| Compound | Space group | System | Method | Outward shift δz of outer S atoms with respect to mid-slab [angstrom] |
|---|---|---|---|---|
| aluminium sulphide | R-3c | (10-11) slab, terminated by S over Al, S and Al | r²SCAN | 0.23 |